Calculated properties

- orthorhombic ordered Si0.5Ge0.5 (Iba2): PBE enthalpy of formation 0.2 eV atom⁻¹
- orthorhombic NaCuHf2Se5 (Cmcm): MACE-MPA-0+D3(BJ) (machine-learned potential) enthalpy of formation -1.2 eV atom⁻¹